HISS run on oxygen vacancy (V_O) close to the interface between amorphous HfO2 and amorphous InGaZn4O7, layer: amorphous InGaZn4O7, distance from interface 2: 4.0 Å, bonded atoms: 1 Ga + 2 Zn (remark: one site in one model; a metastable level in HSE06; the glass itself may hold the carrier; the same calculation in HSE06 missed its lab check) finished: (+1/0) charge transition level above the VBM of amorphous InGaZn4O7 = 2.75 eV
HSE run on oxygen vacancy (V_O) close to the interface between amorphous Al2O3 and amorphous InGaZn4O7, within a-Al2O3, 3.0 Å beyond interface 2, first shell of 3 Al (remark: one site in one model; one charge is only metastable; includes a wider rearrangement of the stack; not converged with the cell's size; a lower structure may be missing; this method missed its lab check) finished: (+2/+1) charge transition level above the VBM of amorphous InGaZn4O7 = 3.91 eV, EC − Et (+2/+1, a-InGaZn4O7) = -1.43 eV, (+2/+1) charge transition level above the VBM of amorphous Al2O3 = 3.84 eV, EC − Et (+2/+1, a-Al2O3) = 1.60 eV, (+2/0) charge transition level above the VBM of amorphous InGaZn4O7 = 3.22 eV, EC − Et (+2/0, a-InGaZn4O7) = -0.75 eV